Calculated properties

wurtzite AlN, Si–Ti complex (Si_{Al}–Ti_{Al}), charge 0, spin 1, about C1 symmetry, nucleus: Al with 4 N at 1.85 to 1.91 Å, 2.95 Å from the atom with the most spin by DD-PBE0 on HSE06 geometries (remark: the isotropic part lacks core polarization) => isotropic ²⁷Al HFCC 8.05 MHz, axial part b of the aluminum-27 hyperfine interaction (A∥ = A_iso + 2b) 0.40 MHz